Computed values

At the r2SCAN+SOC level, a (110)-oriented surface of Hf₅In (P4/mmm) (8.8 Å thick layer) (remark: doubtful: it includes the strain energy of another functional's geometry) shows a surface energy of 1.71 J/m2.
At the DFT (LDA) level, a (110)-oriented surface of TaIrSi (Pnma) (8.1 Å thick layer) shows a density of states within about 0.2 eV of the Fermi level of 0.646 states/eV per atom.